Calculated properties

compound  space group  system  theory  remark  result
diamond cubic Si  -  Au_{Si} center, charge +1, spin 1, about Cs symmetry, nucleus: Si with 4 Si at 2.35 to 2.36 Å, 5.94 Å from the atom with the most spin, mean of 2 alike  DD-PBE0 on HSE06 geometries  the ground state is unsure  spin-up minus spin-down electron count in the atom's Voronoi cell 0.033 electrons
m-HfO2  -  Mg_{Hf} center, charge -1, spin 1/2, about C1 symmetry, nucleus: Hf with 7 O at 2.03 to 2.22 Å, 2.16 Å from the atom with the most spin  hybrid DFT (HSE06)  this charge is never the stable one  spin-up minus spin-down electron count in the atom's Voronoi cell -0.012 electrons; site-projected net spin of s character (PAW sphere) -0.001 electrons; p-projected spin magnetization within the atom's PAW sphere -0.001 electrons; integrated d spin density inside the atomic PAW sphere -0.012 electrons
4H-CSi  -  (H_{i} + H_{i}) complex, 4H polytype, charge -1, spin 1/2, about C1 symmetry, nucleus: C with 4 Si at 1.88 to 1.95 Å and 1 H at 2.10 Å, 2.1 Å from the atom with the most spin  r²SCAN on HSE06 geometries  this charge is never the stable one  spin-up minus spin-down electron count in the atom's Voronoi cell 0.038 electrons
low quartz (O2Si)  -  (F_{O} + V_{O}) complex, charge 0, spin 1/2, about C1 symmetry, nucleus: Si with 3 O at 1.62 to 1.63 Å and 1 Si at 2.40 Å, 2.4 Å from the atom with the most spin  r²SCAN on HSE06 geometries  -  spin-up minus spin-down electron count in the atom's Voronoi cell 0.107 electrons
zinc-blende Si0.5Ge0.5  F-43m  (P_{Ge} + V_{Si}) complex, an ordered alloy, charge -2, spin 1/2, about Cs symmetry, nucleus: Ge with 3 Si at 2.42 to 2.47 Å, with the most spin, mean of 2 alike  PBEsol on HSE06 geometries  -  spin-up minus spin-down electron count in the atom's Voronoi cell 0.146 electrons
beta-N4Si3  -  Cr_{Si} center, charge -2, spin 2, about Cs symmetry, nucleus: Cr with 4 N at 1.94 to 2.00 Å, part of the defect and with the most spin  r²SCAN on HSE06 geometries  -  spin-up minus spin-down electron count in the atom's Voronoi cell 3.421 electrons
ordered Hf0.5Zr0.5O2  Pc  (H_{i} + H_{i}) complex, polar orthorhombic phase, Hf and Zr in alternate (001) planes, charge -1, spin 1/2, about C1 symmetry, nucleus: Hf with 7 O at 2.06 to 2.24 Å, 6.36 Å from the atom with the most spin, mean of 2 alike  r²SCAN on HSE06 geometries  this charge is never the stable one  spin-up minus spin-down electron count in the atom's Voronoi cell 0.009 electrons
rutile O2Sn  -  Al_{Sn} center, charge +1, spin 1, about C1 symmetry, nucleus: Sn with 6 O at 2.03 to 2.23 Å, 2.23 Å from the atom with the most spin  DD-PBE0 on HSE06 geometries  -  spin-up minus spin-down electron count in the atom's Voronoi cell -0.006 electrons